Simulation summary

## wurtzite AlN in P63mc, vanadium (V, which isn't a vacancy) on Al's site, charge -1, spin 3/2, about C1 symmetry, nucleus: Al with 4 N at 1.83 to 1.91 Å, 3.12 Å from the atom with the most spin
PBEsol on HSE06 geometries results
²⁷Al nuclear quadrupole coupling constant (NQCC): -4.57 MHz
local spin population from Voronoi analysis: 0.026 electrons

## sapphire (aluminium oxide), pair made of Cl on the O site and F on the O site, charge +1, spin 1/2, about C1 symmetry, nucleus: Al with 5 O at 1.80 to 2.20 Å, with the most spin
PBEsol on HSE06 geometries results
remark: this charge is never the stable one
²⁷Al nuclear quadrupole coupling constant (NQCC): -4.48 MHz
local spin population from Voronoi analysis: 0.213 electrons